Task: estimate the r2SCAN+U+rVV10 result for VPtO4 in Cmmm, orthorhombic.
Answer: shear modulus 111 GPa and modulus of elasticity 294 GPa

Q: What does DFT (PBEsol) give for Lu2BaTe4 in Pnma, orthorhombic?
A: The shear modulus is 24 GPa and the modulus of elasticity is 60.2 GPa.

Task: estimate the r2SCAN meta-GGA result for Ni2Sr3O5 in Immm, orthorhombic.
Answer: shear modulus 76 GPa and modulus of elasticity 188 GPa

Q: What does r2SCAN+rVV10 give for ordered In0.75Al0.25Sb in P-43m, cubic?
A: The shear modulus is 24 GPa and the modulus of elasticity is 63 GPa.

Task: estimate the r2SCAN meta-GGA result for NiMnSi2 in P2_1/m, monoclinic.
Answer: shear modulus 83 GPa and modulus of elasticity 209 GPa

Task: estimate the r2SCAN meta-GGA result for Pt2Rh7 in P-31m, trigonal.
Answer: shear modulus 146 GPa and modulus of elasticity 372 GPa

Task: estimate the r2SCAN meta-GGA result for Cu3Sr2O5 in Cmmm, orthorhombic.
Answer: shear modulus 58 GPa and modulus of elasticity 149 GPa

Q: What does r2SCAN meta-GGA give for Ta3B2 in P4/mbm?
A: The shear modulus is 200 GPa and the modulus of elasticity is 482 GPa.

Q: What does r2SCAN meta-GGA give for NiB4 in R-3m, rhombohedral?
A: The shear modulus is 172 GPa and the modulus of elasticity is 422 GPa.

Task: estimate the r2SCAN meta-GGA result for orthorhombic Pt3Si.
Answer: shear modulus 48.6 GPa and modulus of elasticity 136 GPa

Task: estimate the r2SCAN+rVV10 result for Ca4N2S in Pnma.
Answer: shear modulus 47 GPa and modulus of elasticity 117 GPa

Task: estimate the r2SCAN meta-GGA result for NiDy3Si2 in Pnma, orthorhombic.
Answer: shear modulus 51 GPa and modulus of elasticity 127 GPa

Task: estimate the r2SCAN meta-GGA result for ErTaO4 in P2/c.
Answer: shear modulus 79 GPa and modulus of elasticity 203 GPa

Q: What does r2SCAN meta-GGA give for Sc4Ru7Ge6 in Im-3m?
A: The shear modulus is 85 GPa and the modulus of elasticity is 218 GPa.

Task: estimate the DFT (PBEsol) result for Zr5H8 in I4/m, tetragonal.
Answer: shear modulus 24 GPa and modulus of elasticity 68 GPa

Q: What does r2SCAN+rVV10 give for BaAs2P in C2?
A: The shear modulus is 23 GPa and the modulus of elasticity is 60 GPa.